First-principles data

NiAl(110)–1L Bi2Te3 interface; r2SCAN+rVV10 with HSE06 band edges (remark: the sheet didn't stay whole; this method failed a lab check: a barrier's change between two contacts, against spectra); electron barrier height -0.813 eV; hole barrier height 1.25 eV
cubic Co(111) on top of cubic BP(111)B; r2SCAN+rVV10 with HSE06 band edges (remark: this method failed a lab check: a barrier's change between two metals on one substrate); electron barrier height 0.97 eV; hole barrier height 0.97 eV
Pm-3m TmTl(100) on C2/m Ga2O3(100); r2SCAN+rVV10 with HSE06 band edges (remark: this method failed a lab check: a barrier's change between two metals on one substrate; 4f levels left out); electron barrier height 0.02 eV
Er/InGaP2(001) stack; r2SCAN with HSE06 band edges (remark: this method failed a lab check: a barrier's change between two contacts on one III–V crystal; this method failed a lab check: a barrier's change between two nitrides or other such compounds on Si or Ge; 4f levels left out); electron barrier height 0.42 eV; hole barrier height 1.32 eV
interface between a-CaO and Ge7Sn; r2SCAN with hybrid band edges (remark: a learned potential made the glass; this method failed its lab check); electron barrier from Ge7Sn into CaO 2.777 eV
PtIn2 on AlGaN2(10-10); r2SCAN with HSE06 band edges (remark: this method failed its lab check); electron barrier height 2.01 eV; hole barrier height 2.17 eV
TiSe2–1L Bi2Se3 interface; r2SCAN+rVV10 with HSE06 band edges (remark: this method failed a lab check: a barrier's change between two contacts, against spectra); electron barrier height -0.106 eV
hexagonal CuS(0001) on top of trigonal Mg4Nb2O9(0001); r2SCAN+rVV10 with HSE06 band edges (remark: this method failed a lab check: a barrier's change between two metals on one substrate); electron barrier height 3.68 eV; hole barrier height 1.56 eV